Simulation summary

| compound | symmetry | method | computed band gap [eV] |
|---|---|---|---|
| ordered CuGe0.5Si0.5As2 | I-4, no. 82 | r²SCAN | 0.00 |
| C20H16Cl2N4O8Pt | P-1, no. 2 | r2SCAN+rVV10 | 2.69 |